We ran transition-state theory on RPBE//r2SCAN+rVV10 on the etch step H2O2(g) → H2O (near the surface, with no covalent bond to it) + O (on its neighbour Si and the site's own Si), with the surface's Si-Si (the named bond) parted (the first reaction of H2O2 near the Si-Si back bond of (*Si)SiF3; once the site has reacted with 2 HF) on Si(100)-(2×1), with one H on each dimer atom (1.18 nm² cell) (remark: r2SCAN+rVV10 missed its lab check on barriers; another bond may react more easily) and found that its log10 of the gas-surface reaction rate per open site in s⁻¹ at 1 Torr and 25 °C, gas phase as the initial state is -11.9, its log10 of the gas-surface reaction rate per open site in s⁻¹ at 1 Torr and 250 °C, gas phase as the initial state is -6.1 and its log10 of the gas-surface reaction rate per open site in s⁻¹ at 1 Torr and 600 °C, gas phase as the initial state is -2.9.